First-principles data

According to MACE-MPA-0 (machine-learned potential), Nb6Mo5Ru (space group Immm) has a formation energy of -0.18 eV/atom.
According to rVV10, Hf3ZrZn2In5 (space group Pm) (remark: doubtful: it includes the strain energy of another functional's geometry) has a formation energy of -0.14 eV/atom.
At the r²SCAN level, La3GaB (space group C2/m) shows a formation energy of -0.23 eV/atom.
According to r²SCAN, LiInF3 (space group P-1) (remark: doubtful: it includes the strain energy of another functional's geometry) has a formation energy of -2.75 eV/atom.
At the r2SCAN+D3(BJ)-ATM level, Nb3Rh7 (space group C2/m) shows a formation energy of -0.54 eV/atom.
At the PBEsol level, Sc2Pt4AlSi (space group Amm2) shows a formation energy of -1.16 eV/atom.
According to GAM, Sr5Ta3SbO15 (space group P3m1) (remark: doubtful: it includes the strain energy of another functional's geometry) has a formation energy of -2.42 eV/atom.
At the MACE-MPA-0 (machine-learned potential) level, Ni4TeSSe6 (space group Cm) (remark: doubtful: it includes the strain energy of another functional's geometry) shows a formation energy of -0.25 eV/atom.
According to AM05, Ag3Pd2Sn (space group C2) (remark: doubtful: it includes the strain energy of another functional's geometry) has a formation energy of -0.17 eV/atom.
At the PET-MAD-S 1.6 (machine-learned potential) level, Y10CdAg (space group I4/mmm) shows a formation energy of -0.08 eV/atom.
According to HSE06, Cr3W3Os2S8 (space group P1) has a formation energy of -0.15 eV/atom.
According to r2SCAN+rVV10, Hf2TiN2 (space group C2/m) (remark: doubtful: it includes the strain energy of another functional's geometry) has a formation energy of -1.75 eV/atom.
According to HSE06+D3(BJ), a 2D form of MoReS4 (space group Cm) (1 layer) (remark: doubtful: it includes the strain energy of another functional's geometry) has a formation energy of -0.66 eV/atom.
According to LDA, CsRbLi2Mo2O8 (space group P3) (remark: doubtful: it includes the strain energy of another functional's geometry) has a formation energy of -2.41 eV/atom.
According to PET-MAD-S 1.6 (machine-learned potential), Y3ScC2Se2 (space group P3m1) has a formation energy of -1.40 eV/atom.
At the r²SCAN level, RaCoO6At (space group P312) shows a formation energy of -1.29 eV/atom.
According to r2SCAN+rVV10, CsPbAs (space group R3m) has a formation energy of -0.49 eV/atom.
At the r²SCAN level, Mg2YPd4Al (space group R-3m) shows a formation energy of -0.80 eV/atom.
According to r2SCAN+D3(BJ), HfP2O6Cl2 (space group P-3m1) has a formation energy of -2.60 eV/atom.
According to PBEsol, Cd3Hg2SeTe4 (space group Imm2) has a formation energy of -0.30 eV/atom.
According to MACE-MPA-0 (machine-learned potential), CdHg4Se2Te3 (space group I-4m2) has a formation energy of -0.25 eV/atom.
At the HSE06 level, Ga3BNAs3 (space group Cm) (remark: doubtful: it includes the strain energy of another functional's geometry) shows a formation energy of -0.11 eV/atom.
At the r²SCAN level, K2CuVS4 (space group Fddd) shows a formation energy of -1.22 eV/atom.
According to MS2, Sn3Si2C (space group Cm) (remark: doubtful: it includes the strain energy of another functional's geometry) has a formation energy of 0.44 eV/atom.
At the PET-OMat-S (machine-learned potential) level, BaPbCl4 (space group P4/mmm) shows a formation energy of -2.04 eV/atom.
At the r²SCAN level, K2MgH3F (space group Immm) shows a formation energy of -1.10 eV/atom.
According to LDA, CuMn2S4 (space group Fd-3m) (remark: doubtful: it includes the strain energy of another functional's geometry) has a formation energy of -0.67 eV/atom.
At the rev-vdW-DF2 level, HfTi2Ga2 (space group P4/mbm) (remark: doubtful: it includes the strain energy of another functional's geometry) shows a formation energy of -0.43 eV/atom.
According to PBEsol, BaSrPdAg3Ga4 (space group I212121) has a formation energy of -0.40 eV/atom.
At the LDA level, Sc6Sn2N (space group Fm-3m) (remark: doubtful: it includes the strain energy of another functional's geometry) shows a formation energy of -1.00 eV/atom.
At the PET-OMat-S (machine-learned potential) level, W3RuIr2 (space group P4/mmm) shows a formation energy of -0.17 eV/atom.
According to SevenNet-l3i5 (machine-learned potential), BaNiZnAs2 (space group I-4m2) has a formation energy of -0.60 eV/atom.